First-principles data

Compound & Symmetry & Case & Theory & Result \\
\hline
zinc orthosilicate phase II & - & +2.4% uniaxial strain parallel to [001] & DFT (PBE) & strain-induced change in total energy 1.700 meV atom⁻¹; axial stress under uniaxial loading (tensile positive) 1.909 GPa \\
Ga3Ni9C & P4/mmm, No. 123 & -1.5% equibiaxial strain in (001) & DFT (PBE) & strain-induced change in total energy 3.739 meV atom⁻¹; mean in-plane stress σ∥ (positive = tensile) -3.519 GPa \\
AlGaBP3 & C2221, No. 20 & +4.5% [010]/[001] shear strain & PET-OMat-S (machine-learned potential) & strain-induced change in total energy 8.769 meV atom⁻¹; τ 3.606 GPa \\
cubic titanium disulphide & Fd-3m, No. 227 & +1.5% equibiaxial strain in (001) & MACE-MPA-0 (machine-learned potential) & strain-induced change in total energy 1.511 meV atom⁻¹; mean in-plane stress σ∥ (positive = tensile) 0.800 GPa \\
SnSiGe2 & Pm & +3% shear strain between [001] and [010] & SevenNet-l3i5 (machine-learned potential) & strain-induced change in total energy 1.707 meV atom⁻¹; τ 0.721 GPa \\
K4SbTaO6 & P3 & -1.5% uniaxial strain along [0001] & SevenNet-l3i5+D3(BJ) (machine-learned potential) & strain-induced change in total energy 1.479 meV atom⁻¹; axial stress under uniaxial loading (tensile positive) -1.898 GPa \\
MnNa6Cl8 & Fm-3m, No. 225 & -3% uniaxial strain parallel to [110] & MACE-MPA-0 (machine-learned potential) & strain-induced change in total energy 2.057 meV atom⁻¹; axial stress under uniaxial loading (tensile positive) -0.917 GPa \\
TiCrC2 & R-3m & +1% biaxial strain in the (0001) plane & PET-OMat-S (machine-learned potential) & strain-induced change in total energy 2.588 meV atom⁻¹; mean in-plane stress σ∥ (positive = tensile) 4.456 GPa \\
ordered Ge0.25Si0.75 & P2/m, No. 10 & -2.4% equibiaxial strain in (100), other strain components zero & GFN1-xTB (tight binding) & strain-induced change in total energy 17.18 meV atom⁻¹; mean in-plane stress σ∥ (positive = tensile) -5.411 GPa \\
WSSe & P-3m1, No. 164 & +4.5% [1-100]/[11-20] shear strain & PET-OMat-S+D3(BJ) (machine-learned potential) & strain-induced change in total energy 9.818 meV atom⁻¹; τ 3.748 GPa \\
Ni3Pt2Fe3 & Pmmm, No. 47 & -1% equibiaxial strain in (010) & EAM (force field) & strain-induced change in total energy 0.996 meV atom⁻¹; mean in-plane stress σ∥ (positive = tensile) -1.416 GPa \\
Ge2BiSb3Te8 & Pm, No. 6 & +0.75% equibiaxial strain in (001) & rev-vdW-DF2 & strain-induced change in total energy 0.733 meV atom⁻¹; mean in-plane stress σ∥ (positive = tensile) 0.514 GPa \\